Calculated properties

| Crystal | Symmetry | Functional | Magnetic moment [μB/atom] |
|---|---|---|---|
| Rb$_{2}$MnBr$_{4}$ | P4/mmm | r²SCAN+U | 0.00 |